| Formula | Symmetry | Functional | Result |
|---|---|---|---|
| SrPbO3 | C2/m | r2SCAN | mean electron mass 0.34 m_e |
| cubic SrCaSc4O8 | F-43m | MACE-MPA-0+D3(BJ) (machine-learned potential) | energy of formation -3.58 eV/atom |